Computed values

GaAl2B3N6 (Amm2) (at 1 GPa) was studied in PET-OMAD-S+D3(BJ) (machine-learned potential), where its cell volume per atom equals 11 Å3/atom.